DFT results

r2SCAN run on La2Mg16Ga (R3m) finished: enthalpy of formation = -0.1 eV per atom
r2SCAN run on Y2AuGa2 (C2/m) finished: nearest-neighbour bond length d(Au–Ga) = 2.58 Å, first-neighbor distance r(Ga–Ga) = 2.58 Å, nearest-neighbour bond length d(Y–Ga) = 3.05 Å